DFT results

| formula | case | functional | remark | result |
|---|---|---|---|---|
| H-passivated In₀.₅Ga₀.₅P(001) with a 2×2 reconstruction | reaction SiH4(g) + H* → SiH3* + H2(g) (exchange with a surface group; the molecule's H atom bonds to the surface group's H atom, and the rest of the molecule stays on the surface) at a surface P atom, one H on each dimer, 1.28 nm² cell | r²SCAN+rVV10 | not checked against measurements; one random arrangement of the alloy | activation barrier (from the adsorbed state) 1.32 eV; transition-state energy (relative to the separated reactants) 1.05 eV; overall barrier (largest rise from any state to a later one, desorption included) 1.32 eV |
| orthorhombic Hf0.5Zr0.5O2 between TiN(111) electrodes with 5.6 more O per nm² | N atom (bonded to 5 Ti at 2.01 to 2.17 Å and 1 La at 2.37 Å; bonded to the added La; 1.2 Å into the electrode from the electrode's outer plane that the polarization points towards) at La on Ti's site (0.3 Å outside the electrode's outer plane that the polarization points towards) in a stack | r²SCAN ΔSCF | atoms' shifts narrowly missed their lab check; one small model of the interface; the oxide has a head-to-head domain wall | core-level N 1s binding energy (from the Fermi level, calibrated to one measured line) 397.01 eV; core-level N 1s binding-energy shift (relative to the mean line inside the electrode without the defect) 0.03 eV |